Calculated properties

| formula | space group | system | method | remark | total spin magnetic moment of the cell [Bohr magnetons] | largest on-site spin moment [Bohr magnetons] |
|---|---|---|---|---|---|---|
| Rb2TeN2 | C2/c | Si substituting for N, 1 in 12 | r²SCAN | doubtful: the cell isn't fully relaxed | 1 | 0.218 |
| SiO2 | #12 | P at the Si position (site 1 of 3), 1 out of 12 | BEEF-vdW | - | 1 | 0.195 |